DFT results

Formula	Case	Theory	Remark	E_vac − E_CBM [eV]
LaLuGeI2	two-dimensional (2D) nanosheet, +2.4% biaxial strain in its plane	PBEsol	doubtful	4.28
gallium(II) sulfide (GaS)	two-dimensional (2D) nanosheet, on the lattice of GaSe	PBE	-	4.75
zirconium diselenide (ZrSe2)	two-dimensional (2D) nanosheet, on the lattice of SnSe2	HSE06	-	4.88
TiSn2S6	two-dimensional (2D) nanosheet, -0.75% biaxial strain in its plane	PBEsol	-	5.79
BiSbBr6	two-dimensional (2D) nanosheet	PBE+D3(BJ)	-	4.19
W2S3Se	two-dimensional (2D) nanosheet, -1.5% uniaxial strain along a shortest lattice vector	HSE06@PBE	doubtful	3.06
molybdenum(IV) sulfide (MoS2)	two-dimensional (2D) nanosheet, -1.6% biaxial strain in its plane	revPBE	-	3.87
manganese trichloride (MnCl3)	two-dimensional (2D) nanosheet	LDA+U	-	6.51
GeSSe	two-dimensional (2D) nanosheet	HSE03	-	5.58
cupric fluoride (CuF2)	two-dimensional (2D) nanosheet, +1.2% biaxial strain in its plane	rSCAN	-	6.47
CrPSe4	two-dimensional (2D) nanosheet	PBE	-	5.03
PbSb2Te4	sheet	PBE	-	4.39
WSSe	two-dimensional (2D) nanosheet, -1.5% biaxial strain in its plane	PBE	doubtful	3.97
antimony(III) sulfide (Sb2S3)	two-dimensional (2D) nanosheet	HSE06	-	3.94
MoSeTe	sheet	TPSS	doubtful	4.20
BiSb3Se4Te2	two-dimensional (2D) nanosheet, +0.8% biaxial strain in its plane	r2SCAN+rVV10	-	4.87